Computed values

a-InGaZnO4 cooled at a rate of 3 × 10¹² K/s, O atom (bonded to 1 In and 2 Ga; 2.87 Å from the defect) at an O vacancy (charge +2; the missing O was bonded to 1 In and 1 Ga; nearest metals In at 2.3 Å, Zn at 2.9 Å, Ga at 3.1 Å, In at 3.2 Å and In at 3.3 Å)
functional: r2SCAN
remark: such values missed their lab check; a learned potential made the glass; includes a lasting rearrangement of the glass
¹⁷O NMR quadrupolar coupling parameter C_Q: 5.25 MHz
quadrupolar asymmetry parameter η_Q: 0.35

cubic indium monoarsenide (F-43m, cubic), vacant As lattice site, charge +3
functional: r²SCAN + T-matrix
remark: not checked against measurements; the defect's scattering is probably a little low; a charged defect's resonance can depend on the cell's size; the host's gap nearly or wholly closes in this functional; a lower structure may have been missed; this charge state may not be the stable one
lowest resonant phonon-scattering frequency, sharp or broad, from the scattering phase shifts: 1.5 THz

zirconium(IV) oxide (ZrO2) (P21/c, monoclinic), baddeleyite structure, axes a < b < c, β = 99°, in shear on (110) along [00-1], other stresses relaxed
functional: r2SCAN
interatomic distance of the most elongated Zr-O neighbor pair at 0% applied shear strain: 2.266 Å
interatomic distance of the most elongated Zr-O neighbor pair at 1.4% applied shear strain: 2.284 Å
interatomic distance of the most elongated Zr-O neighbor pair at 3.5% applied shear strain: 2.314 Å
interatomic distance of the most elongated Zr-O neighbor pair at 7% applied shear strain: 2.378 Å
interatomic distance of the most elongated Zr-O neighbor pair at 8.8% applied shear strain: 2.423 Å
interatomic distance of the most elongated Zr-O neighbor pair at 10.5% applied shear strain: 2.501 Å

the aqueous cleavage of the Si-O bond of SiF2-O in the ring SiF2O(SiH2O) (a cluster model of strained SiO2) by water (helped by H3PO4), 3 further explicit waters, etchant at 1 mol/L, associative path
functional: ωB97M-V/SMD//B3LYP-D4
remark: this method missed its lab check; rough, as its top isn't a saddle
Gibbs free energy of activation ΔG‡ at 25 °C for the greatest climb from the reactants or any previously reached minimum: 29.7 kJ/mol
log10 k (Eyring, per bond, k in s⁻¹, 25 °C, 1 M etchant): 7.6

rupture of the Si–N linkage of Si(OH)3–N(SiH3)2 (a molecular model of silicon nitride) by HF and H3O⁺ acting together in water, 3 further explicit waters, etchant at 1 mol/L, its parts already together, associative path
functional: ωB97M-V/C-PCM//B3LYP-D4
remark: this method missed its lab check
complexation free energy at 25 °C (reactant complex minus separated reactants): 17.7 kJ/mol

Ir(111)-(2×2) with 0.25 ML of O in fcc sites, S atom (bonded to 4 F, and to Ir of the surface) of intact adsorbed SF4, coverage 0.98 per nm²
functional: r²SCAN ΔSCF on r²SCAN+rVV10 geometries
remark: its lab check passed, but had no case like this; at best metastable, as a reacted form is lower
BE(S 2p3/2) relative to the Fermi edge with single-line experimental calibration: 168.40 eV

layered hexagonal (held flat) ZnO with S on 4.17% of the anion sites, stress-free, Zn48O46S2 cell
functional: HSE06 on r²SCAN+rVV10 geometries
remark: this method missed its lab check
calculated energy band gap (counting any defect levels): 2.34 eV

zirconium(III) nitride (ZrN) (Fm-3m, cubic), vacancy-assisted In migration, on N's site, paired with a vacancy of N, rich limits set by the pure elements or spontaneous vacancies, ignoring other compounds
functional: PBEsol on r²SCAN geometries
remark: the same calculation in r2SCAN missed its lab check; diffusion in real samples may be far faster
Zr-rich activation energy for diffusion via equilibrium vacancies: 2.99 eV
N-rich activation energy for diffusion via equilibrium vacancies: 5.96 eV

vapor-phase conversion of Ga(CH3)3 and CF3 into Ga(CH2)(CH3)2 and CHF3 by an abstraction mechanism
functional: ωB97M-V//ωB97X-D3(BJ)
H(products) − H(reactants) at 298 K: -30.0 kJ/mol
molar Gibbs energy change on reaction at 100 °C and a pressure of 1 bar: -31.1 kJ/mol
molar Gibbs energy change on reaction at 200 °C and a pressure of 1 bar: -31.9 kJ/mol
molar Gibbs energy change on reaction at 300 °C and a pressure of 1 bar: -32.7 kJ/mol
molar Gibbs energy change on reaction at 400 °C and a pressure of 1 bar: -33.6 kJ/mol

reaction Cu(CH3N(CH3)CH2C(CH3)O)(dmap)* → Cu(dmap)* + CH3N(CH3)CH2C(CH3)O* on Al/Cu-terminated η2-CuAl(001) (axes b < c < a), dmap: 1-dimethylamino-2-propoxide
functional: optB88-vdW//rev-vdW-DF2
remark: the same calculation in rev-vdW-DF2 missed its lab check; the saddle has no imaginary mode on a rigid slab
activation energy (E_a) relative to the adsorbed reactant state: 0.85 eV

gas-phase dissociative ionization e⁻ + CrO2(NEtMe)2 → CrO2(NEtMe)⁺ (rearranged) + NEtMe + 2 e⁻
functional: ωB97M-V//ωB97X-D3(BJ)
remark: not checked against measurements; the double hybrid and the other functionals disagree; a ground state's spin is unsure; spin-contaminated
E_th (thermochemical, 0 K): 10.71 eV

In-Zn-O in the amorphous phase (In:Zn at. ratio 1:3), O atom (neighbours Zn at 2.06 Å (which has 4 O), Zn at 2.08 Å (4 O), In at 2.13 Å (4 O), In at 2.17 Å (5 O); 2.64 Å from the defect) at an O vacancy holding one H (charge +1; as H on metal; the missing O was bonded to 1 In and 3 Zn; nearest metals Zn at 1.7 Å, Zn at 2.2 Å, In at 2.2 Å, Zn at 2.5 Å and Zn at 3.2 Å)
functional: HSE06 on r²SCAN geometries
remark: such values missed their lab check; a learned potential made the glass
¹⁷O NMR quadrupolar coupling parameter C_Q: 2.48 MHz
quadrupolar asymmetry parameter η_Q: 0.46